Mg5Pd6Sn [P2/m], (001) surface, 19.9 Å film
functional: HSE
D(E) averaged from about 0.2 eV below to about 0.2 eV above EF: 0.331 states/eV per atom

InAl2As3 [P1], P substituting for As (site 6 of 6), 1 in 12
functional: r²SCAN
computed width of the largest electronic gap close to EF: 1.596 eV
computed HOMO-LUMO energy gap ΔEHL: 1.596 eV